gaseous SbCl3(py) (name: trichloro(pyridine)antimony) was studied in ωB97M-V without VV10//ωB97X-D3(BJ) (remark: not checked against measurements), where its static electronic polarizability (α<sub>xx</sub> + α<sub>yy</sub> + α<sub>zz</sub>)/3 equals 22.7 Å^3.

gaseous Sb(NHMe)3 (name: tris(methylamido)antimony) was studied in ωB97M-V without VV10//ωB97X-D3(BJ) (remark: not checked against measurements), where its static electronic polarizability (α<sub>xx</sub> + α<sub>yy</sub> + α<sub>zz</sub>)/3 equals 16.0 Å^3.

gaseous Y(OEt)3 (name: triethoxoyttrium) was studied in ωB97M-V without VV10//ωB97X-D3(BJ) (remark: not checked against measurements), where its static electronic polarizability (α<sub>xx</sub> + α<sub>yy</sub> + α<sub>zz</sub>)/3 equals 19.3 Å^3.

Within ωB97M-V without VV10//ωB97X-D3(BJ), gaseous As(NH2)(OtBu)2 (name: aminobis(tert-butoxy)arsine) (remark: not checked against measurements) is found to have a static electronic polarizability (α<sub>xx</sub> + α<sub>yy</sub> + α<sub>zz</sub>)/3 of 22.0 Å^3.

gaseous IrCp(NCMe) (name: (acetonitrile)(cyclopentadienyl)iridium) was studied in ωB97M-V without VV10//ωB97X-D3(BJ) (remark: not checked against measurements), where its static electronic polarizability (α<sub>xx</sub> + α<sub>yy</sub> + α<sub>zz</sub>)/3 equals 17.6 Å^3.

gaseous VCl3(OSiMe3) (name: trichloro(trimethylsiloxo)vanadium) was studied in ωB97M-V without VV10//ωB97X-D3(BJ) (remark: not checked against measurements), where its static electronic polarizability (α<sub>xx</sub> + α<sub>yy</sub> + α<sub>zz</sub>)/3 equals 21.6 Å^3.

Within ωB97M-V without VV10//ωB97X-D3(BJ), gaseous Co(acac)(C2H4) (name: (acetylacetonato)(ethylene)cobalt) (remark: not checked against measurements) is found to have a static electronic polarizability (α<sub>xx</sub> + α<sub>yy</sub> + α<sub>zz</sub>)/3 of 18.7 Å^3.

Within ωB97M-V without VV10//ωB97X-D3(BJ), gaseous TaCl4(NiPr2) (name: tetrachloro(diisopropylamido)tantalum) (remark: not checked against measurements) is found to have a static electronic polarizability (α<sub>xx</sub> + α<sub>yy</sub> + α<sub>zz</sub>)/3 of 26.9 Å^3.

gaseous CrCp(CO)(NO) (name: carbonyl(cyclopentadienyl)(nitrosyl)chromium) was studied in ωB97M-V without VV10//ωB97X-D3(BJ) (remark: not checked against measurements; spin-contaminated), where its static electronic polarizability (α<sub>xx</sub> + α<sub>yy</sub> + α<sub>zz</sub>)/3 equals 17.4 Å^3.